alpha-cristobalite SiO₂ (101) surface carrying 4.9 × 10¹⁴ single silanols/cm², band of the O-H stretch of weakly hydrogen-bonded OH bonded to Si (the lower in wavenumber of 2 such; one mode per cell) at the reacting site after the step O-H* + HfCp2Me2 → O-Hf(C5H5)2Me* + CH4, 1.6 nm² supercell; rev-vdW-DF2 (remark: not checked against measurements; the product may have lower forms); surface-normal component of the infrared intensity per cell: 170 km/mol